First-principles data

Ge–Ge bond oxidation in Ge(GeH₃)₂(OH)-GeH₃ (a germanium cluster model) by H₂SO₅ in aqueous solution, 3 extra waters included explicitly, relative to the preassociated etchant at 1 M, single-step oxidation path | ωB97M-V/SMD//B3LYP-D4 (remark: this method missed its lab check; the change with temperature is unreliable; B3LYP-D4 and ωB97M-V disagree, so the saddle may be misplaced; probably too high, as this functional overestimates saddles with a long O-O bond; ωB97M-V's barriers for Ge and SiGe are far above those from measured etch rates) | activation free energy at 80 °C (largest rise from the reactants or any earlier minimum): 117.9 kJ/mol | log10 of the Eyring rate constant per bond (s⁻¹) at 80 °C and 1 M preassociated etchant: -4.6 | activation free energy at 130 °C (largest rise from the reactants or any earlier minimum): 127.2 kJ/mol | log10 of the Eyring rate constant per bond (s⁻¹) at 130 °C and 1 M preassociated etchant: -3.6
aqueous Si-O scission with HF as the etching species (Si(OH)₂F-OSi(OH)₃ cluster for SiO₂), plus 2 explicit H2O, etchant conc. 1 M, proceeding associatively | ωB97M-V/SMD//B3LYP-D4 (remark: this method missed its lab check; the change with temperature is unreliable) | activation free energy at 80 °C (largest rise from the reactants or any earlier minimum): 53.6 kJ/mol | log10(k_Eyring/s⁻¹) per bond at 80 °C with 1 mol/L etchant: 4.9
aqueous Si–H bond cleavage in SiH₃-H by H2O with the assistance of NH₃, plus 3 explicit H2O, etchant conc. 1 M, proceeding associatively | ωB97M-V/SMD//B3LYP-D4 (remark: this method missed its lab check; the change with temperature is unreliable; rough, as its top isn't a saddle) | activation free energy at 80 °C (largest rise from the reactants or any earlier minimum): 102.4 kJ/mol | log10(k_Eyring/s⁻¹) per bond at 80 °C with 1 mol/L etchant: -2.3